Computed values

crystal  symmetry  method  lattice constant a [Å]  lattice constant c [Å]  density [g/cm³]  mean distance to the nearest neighbour [Å]
PtNi3S6  R3  r²SCAN  5.869  15.58  6.040  2.298